Task: estimate the DFT-PBE result for hexagonal cadmium monosulfide (remark: doubtful).
Answer: static ε_r 10.0
In the lab, it shows a static permittivity of 8.7 (wurtzite, 298 K, clamped).

Task: estimate the vdW-DF result for Al₄Mo₆Nb₅Ta (C2) (-2.4% biaxial strain parallel to (001)).
Answer: computed energy gap 0.00 eV